{"compound": "H interstitial near the SiO2/Si(001) interface (model 2)", "system": "d = 5.3 Å from interface 1 into a-SiO2, bonding: 1 O (q = +1), 1 Si (q = -1)", "method": "r2SCAN meta-GGA", "remark": "one site in one model; its depth differs with its charge; the same calculation in HSE06 missed its lab check", "Et − Ev (+1/-1), Si [eV]": 0.57}